Simulation summary

crystal, symmetry, method, remark, alloy formation enthalpy from the P4/mmm parent compounds Ba2TiSnO6 and Sr2TiSnO6 [meV per atom]
BaSrTiSnO6, #47, DFT (PBEsol), doubtful: it includes the strain energy of another functional's geometry, 1.920